First-principles data

When an O atom (bonded to 2 Ga; 2.82 Å from the defect) at an O vacancy (charge +2; the missing O was bonded to 3 Ga; nearest metals Ga at 2.4 Å, Ga at 2.5 Å, Ga at 2.6 Å, Ga at 2.8 Å and Zn at 3.0 Å) in amorphous Ga-Zn oxide (Ga:Zn = 2:1) is calculated with r²SCAN (remark: such values missed their lab check; a learned potential made the glass; includes a lasting rearrangement of the glass), the oxygen-17 quadrupolar coupling C_Q is -5.18 MHz and the EFG tensor asymmetry is 0.84.